Computed values

rev-vdW-DF2 predicts that subsurface interstitial S under the Ru(0001) surface (1.7 S atoms/nm², most stable site 2.15 to 4.3 Å deep) (remark: metastable, as a structure with a displaced host atom lies lower) has a S height above the topmost atoms of the clean surface of -2.98 Å, a d_min(S–Ru) of 2.13 Å and a QTAIM charge of S of -0.42 e.
rev-vdW-DF2 predicts that S_ad on IrAl(110) (mixed Al/Ir termination) (S at its most stable site, 2.0 atoms/nm²) has a S height above the topmost atoms of the clean surface of 1.58 Å, a d_min(S–Al) of 2.26 Å, a d_min(S–Ir) of 2.42 Å and a QTAIM charge of S of -0.74 e.
rev-vdW-DF2 gives substitutional S at the Si site 2.1 Å below the Ru/Si-terminated CsCl-type RuSi(110) surface a S height above the topmost atoms of the clean surface of -1.88 Å, a S off-centering distance of 0.22 Å, a d_min(S–Ru) of 2.27 Å, a QTAIM charge of S of -0.33 e and a maximum host-atom displacement of 0.14 Å.
rev-vdW-DF2 gives a tetragonal MoSi2(112) slab with one atom of its terminating Si plane replaced by S (off-site relaxation of S) a S height above the topmost atoms of the clean surface of 0.31 Å, a S off-centering distance of 0.83 Å, a d_min(S–Si) of 2.24 Å, a d_min(S–Mo) of 2.67 Å, a QTAIM charge of S of -0.87 e and a maximum host-atom displacement of 0.54 Å.
rev-vdW-DF2 predicts that S_Ni in δ-Ni2Si(100) (Ni-terminated, 3.8 Å below the surface) (S relaxes to an off-site position, axes chosen so that b < a < c) has a S height above the topmost atoms of the clean surface of -1.93 Å, a S off-centering distance of 1.85 Å, a d_min(S–Ni) of 2.15 Å, a d_min(S–Si) of 2.42 Å, a QTAIM charge of S of -0.72 e and a maximum host-atom displacement of 1.04 Å.
rev-vdW-DF2 predicts that subsurface sulfur occupying an interstitial position in Si-terminated C54-type TiSi2(111) (axes a < b < c, 1.5 S atoms/nm², most stable site up to 2.15 Å deep) (remark: the clean surface is partly reconstructed; a host atom moved far off its site; metastable, as a structure with a displaced host atom lies lower) has a S height above the topmost atoms of the clean surface of -2.57 Å, a d_min(S–Si) of 2.16 Å, a d_min(S–Ti) of 2.34 Å and a QTAIM charge of S of -1.43 e.
rev-vdW-DF2 gives one S atom filling a single Ni vacancy 2.1 Å beneath the Al/Ni-terminated (110) facet of NiAl a S height above the topmost atoms of the clean surface of -1.61 Å, a S off-centering distance of 0.54 Å, a d_min(S–Ni) of 2.45 Å, a d_min(S–Al) of 2.52 Å, a QTAIM charge of S of -1.47 e and a maximum host-atom displacement of 0.42 Å.
rev-vdW-DF2 gives a single S_Si defect 1.9 Å beneath the Si-terminated PtSi(011) surface (b < a < c setting) (remark: metastable, as a structure with a displaced host atom lies over 1 eV lower) a S height above the topmost atoms of the clean surface of -1.63 Å, a S off-centering distance of 0.29 Å, a d_min(S–Pt) of 2.40 Å, a d_min(S–Si) of 2.82 Å, a QTAIM charge of S of -0.30 e and a maximum host-atom displacement of 0.24 Å.
rev-vdW-DF2 predicts that sulfur replacing one host atom in the outermost plane of the aluminum (111) surface (off-site relaxation of S) (remark: metastable, as the impurity lies lower away from the site) has a S height above the topmost atoms of the clean surface of 1.45 Å, a S off-centering distance of 2.37 Å, a d_min(S–Al) of 2.33 Å, a QTAIM charge of S of -1.54 e and a maximum host-atom displacement of 0.98 Å.
rev-vdW-DF2 gives S in place of one Si atom 3.2 Å below the Si-terminated Mo3Si(110) surface a S height above the topmost atoms of the clean surface of -3.33 Å, a S off-centering distance of 0.11 Å, a d_min(S–Mo) of 2.57 Å, a QTAIM charge of S of -1.01 e and a maximum host-atom displacement of 0.13 Å.
rev-vdW-DF2 gives one S atom filling a single Rh vacancy 2.3 Å beneath the Al/Rh-terminated (110) facet of RhAl (off-site relaxation of S) a S height above the topmost atoms of the clean surface of -1.44 Å, a S off-centering distance of 0.97 Å, a d_min(S–Al) of 2.40 Å, a d_min(S–Rh) of 2.46 Å, a QTAIM charge of S of -1.12 e and a maximum host-atom displacement of 0.67 Å.
rev-vdW-DF2 predicts that a single S_Al defect 2.8 Å beneath the Al-terminated RuAl(100) surface has a S height above the topmost atoms of the clean surface of -2.92 Å, a S off-centering distance of 0.10 Å, a d_min(S–Ru) of 2.36 Å, a QTAIM charge of S of -0.49 e and a maximum host-atom displacement of 0.23 Å.
rev-vdW-DF2 predicts that S in place of one Pt atom in the top plane of the Pt(111) surface (S relaxes off the site) (remark: metastable, as the impurity lies lower away from the site) has a S height above the topmost atoms of the clean surface of 1.38 Å, a S off-centering distance of 2.00 Å, a d_min(S–Pt) of 2.21 Å, a QTAIM charge of S of -0.05 e and a maximum host-atom displacement of 0.13 Å.
rev-vdW-DF2 gives S in place of one Si atom 0.3 Å below the Ni/Si-terminated NiSi(111) surface (axes b < a < c) a S height above the topmost atoms of the clean surface of -0.12 Å, a S off-centering distance of 0.21 Å, a d_min(S–Ni) of 2.16 Å, a QTAIM charge of S of -0.54 e and a maximum host-atom displacement of 0.17 Å.
rev-vdW-DF2 predicts that the S_Ta defect 4.2 Å beneath the Si-terminated (10-12) surface of TaSi2 (off-site relaxation of S) has a S height above the topmost atoms of the clean surface of -3.25 Å, a S off-centering distance of 1.05 Å, a d_min(S–Si) of 2.22 Å, a d_min(S–Ta) of 2.62 Å, a QTAIM charge of S of -1.19 e and a maximum host-atom displacement of 0.61 Å.
rev-vdW-DF2 gives S in place of one Al atom in the top plane of the Al/Co-terminated CoAl(110) surface a S height above the topmost atoms of the clean surface of -0.12 Å, a S off-centering distance of 0.12 Å, a d_min(S–Co) of 2.32 Å, a QTAIM charge of S of -0.71 e and a maximum host-atom displacement of 0.15 Å.
rev-vdW-DF2 predicts that sulfur replacing one host atom in the outermost plane of the palladium (100) surface (off-site relaxation of S) has a S height above the topmost atoms of the clean surface of 0.60 Å, a S off-centering distance of 1.92 Å, a d_min(S–Pd) of 2.24 Å, a QTAIM charge of S of -0.15 e and a maximum host-atom displacement of 0.23 Å.